Formula & Symmetry & System & experiment & Theory & Remark & Result \\
\hline
BeCu2SnSe4 & I-4 & - & - & GW (G₀W₀@r²SCAN) & - & calculated band gap E$_g$ 0.85 eV \\
IrBaAsO$_6$ & P312 & - & - & PBEsol & - & bulk modulus B 106 GPa \\
CaPtBr6 & R-3 & - & - & PET-OMat-S (machine-learned potential) & - & arithmetic mean of the Voigt and Reuss shear moduli 10.33 GPa; VRH-averaged elastic modulus E 26.29 GPa; single-crystal elastic constant C11 29.36 GPa; single-crystal elastic constant C12 7.41 GPa; single-crystal elastic constant C13 16.60 GPa; single-crystal elastic constant C33 41.49 GPa \\
TeOBr$_2$ & Pca2$_1$ & - & - & rVV10 & - & crystal density 4.928 g/cm³; average nearest-neighbor distance 2.283 Å; unit-cell parameter a 7.423 Å; cell parameter along the b axis 9.343 Å; cell parameter along the c axis 5.896 Å; Br-site bond distance averaged over the first neighbor shell 2.652 Å \\
ZrWSSe3 & P3m1 & - & - & rVV10 & - & bulk modulus B 46 GPa \\
PtNb & Pmma & +0.8% uniaxial deformation along [001] & - & SG4 & - & lowest optical-branch frequency at the BZ center (negative for an imaginary mode) 94.25 cm⁻¹ \\
TiHfS$_3$Se & Cm & - & - & rVV10 & doubtful: it relaxed to a cell whose proportions differ from the given one's by over 8%; without LO-TO splitting & highest-frequency Γ mode without LO–TO splitting 328 cm⁻¹ \\
Pt2Mo-type Ni$_2$Mo & Immm & -4.5% (001) biaxial strain & - & HSE06 & - & calculated band gap E$_g$ 0.00 eV \\
As$_4$S$_3$O & P1 & -3% (001) biaxial strain & - & rVV10 & - & calculated min. direct gap 0.539 eV \\
Hg$_3$BeS$_4$ & P$\bar{4}$3m & - & - & r2SCAN & - & enthalpy of formation -0.44 eV/atom \\
PbBaSSe & R3m & - & - & PET-OMAD-S (machine-learned potential) & - & arithmetic mean of the Voigt and Reuss shear moduli 22.28 GPa; VRH-averaged elastic modulus E 57.39 GPa; single-crystal elastic constant C11 72.57 GPa; single-crystal elastic constant C12 26.69 GPa; single-crystal elastic constant C13 36.20 GPa; single-crystal elastic constant C33 62.85 GPa \\
In$_2$Zn$_2$MgO$_6$ & R3m & +2% (11$\bar{2}$0) biaxial strain & - & r2SCAN & - & calculated band gap E$_g$ 1.42 eV \\
AlZnMg$_4$ & I422 & - & - & PBEsol & - & lowest optical-branch frequency at the BZ center (negative for an imaginary mode) 107.7 cm⁻¹; phonon-induced electrical resistivity parallel to the basal plane at 300 K 8.421 uOhm cm; c-axis ρ$_e$-ph at 300 K 6.615 uOhm cm; λ 0.344; mean free path of electrons at 300 K 14.99 nm \\
Ba2CuAuO4 & P4/mmm & -1% biaxial strain in the (100) plane & - & PBEsol+D3(BJ) & - & net spin moment 0.00 μB per atom \\
NbTaGe & Fmmm & - & - & r2SCAN & - & enthalpy of formation -0.38 eV/atom \\
NiNdSi$_3$ & I4mm & - & - & SevenNet-0 (machine-learned potential) & - & average volume per atom 16.5 Å3/atom \\
Ti$_2$WV$_2$ & R$\bar{3}$m & - & - & SevenNet-l3i5 (machine-learned potential) & without LO-TO splitting & highest-frequency Γ mode without LO–TO splitting 232 cm⁻¹ \\
PbSnSi$_2$O$_8$ & P2/m & - & - & BLYP & - & average volume per atom 11.0 Å3/atom \\
Sr2MnO2Cl2 & I4/mmm & - & - & r2SCAN & - & lowest optical-branch frequency at the BZ center (negative for an imaginary mode) 88.32 cm⁻¹ \\
Mo$_2$W$_2$GeSi$_7$ & P4mm & - & - & r²SCAN+D3(BJ)-ATM & - & density of electronic states g(E) within roughly 0.4 eV on either side of the Fermi level 0.096 states/eV per atom \\
Pb$_2$TlKBr$_6$ & R3 & using the KTlSn$_2$Br$_6$ cell parameters & - & HSE06 & - & calculated min. direct gap 3.335 eV \\
Ti2NbAl5 & Pmmm & - & - & r2SCAN & - & enthalpy of formation -0.45 eV/atom \\
WP$_4$ & C2/c & - & - & PBEsol & without LO-TO splitting & highest-frequency Γ mode without LO–TO splitting 537 cm⁻¹ \\
rhombohedral bismuth telluride & R$\bar{3}$m & under 1.5 GPa & Bi2Te3 (R-3m) at ambient pressure: thermal conductivity 2 W/(m K) (bulk), thermal conductivity 0.7 W/(m K) (along c, 300 K, lattice part); Bi2Te3 (tetradymite-type, R-3m): thermal conductivity 2.01 W/(m K) (single crystal, 1.1e+19 carriers per cm³, in the basal plane, 300 K, p-type) & PET-OMAD-S+D3(BJ) (machine-learned potential) & - & average lattice thermal conductivity at 300 K 3.723 W m-1 K-1; lattice contribution to the thermal conductivity normal to the c axis at 300 K 3.474 W m-1 K-1; c-axis lattice thermal conductivity at 300 K 4.222 W m-1 K-1; isotopically pure lattice thermal conductivity κ$_{pure}$ at 300 K, averaged over x, y and z 3.760 W m-1 K-1 \\